Simulation summary

Q: What does PBEsol ΔSCF on r2SCAN+rVV10 geometries give for a surface Cu atom (bonded to 9 Cu, and to 2 C of the adsorbate; 0.2 Å above the adsorbate-free surface's top heavy atom) beside intact adsorbed tricarbonyl(1,3-cyclohexadiene)ruthenium on bare Cu(111) surface (θ = 1.14 nm⁻²) (remark: its lab check passed, but had no case like this; partly dissociated, with a bond stretched by over 18%; at best metastable, as a reacted form is lower)?
A: The Cu 2p3/2 core-level binding energy (CLBE, Fermi-level reference, aligned to one measured peak) is 932.64 eV and the ΔBE(Cu 2p3/2) vs. the substrate peak is -0.17 eV.